DFT results

crystal	symmetry	case	functional	remark	formation energy E_f [eV]
TaV3Te8	P-6m2	neutral antisite vanadium on the tellurium sublattice (site 2 of 4), 36-atom supercell, referenced to the pure elements	MACE-MPA-0 (machine-learned potential)	doubtful: it includes the strain energy of another functional's geometry	3.59